DFT results

| Formula | Symmetry | Functional | Remark | Energy of mixing from Cu2ZnSiS2Te2 and Ag2ZnSiS2Te2 in the Fmm2 structure [meV/atom] |
|---|---|---|---|---|
| monoclinic CuAgZnSiS2Te2 | C2, #5 | M06-SX | doubtful: it includes the strain energy of another functional's geometry | 5.174 |